Simulation summary

## gas-phase dissociation SiMeCl → SiMe + Cl
r2SCAN-D4//ωB97X-D3(BJ) results
remark: not checked against measurements
0 K bond dissociation energy: 4.51 eV

## SnClI₂ → SnI₂ + Cl (gas phase)
ωB97M-V//ωB97X-D3(BJ) results
remark: not checked against measurements
0 K bond dissociation energy: 2.14 eV

## PbH₂ → PbH + H (gas phase)
B2GP-PLYP-D3(BJ)//ωB97X-D3(BJ) results
remark: not checked against measurements
0 K bond dissociation energy: 2.07 eV

## NbCl₄ + NCO dissociation channel of the isolated NbCl₄(NCO) molecule
B2GP-PLYP-D3(BJ)//ωB97X-D3(BJ) results
remark: not checked against measurements
0 K bond dissociation energy: 3.44 eV

## gas-phase ScS homolysis to Sc and S
ωB97M-V//ωB97X-D3(BJ) results
remark: not checked against measurements
0 K bond dissociation energy: 4.56 eV

## the gas-phase dissociation SnMe3(OH) → SnMe3 + OH
B2GP-PLYP-D3(BJ)//ωB97X-D3(BJ) results
remark: not checked against measurements
0 K bond dissociation energy: 4.07 eV

## gas-phase dissociation CuCl(NCMe) → Cu(NCMe) + Cl, NCMe: acetonitrile
PBE0-D3(BJ)//ωB97X-D3(BJ) results
remark: not checked against measurements
0 K bond dissociation energy: 5.04 eV

## ZrF₂Cl → ZrF₂ + Cl (gas phase)
B2GP-PLYP-D3(BJ)//ωB97X-D3(BJ) results
remark: not checked against measurements; a ground state's spin is unsure
0 K bond dissociation energy: 5.40 eV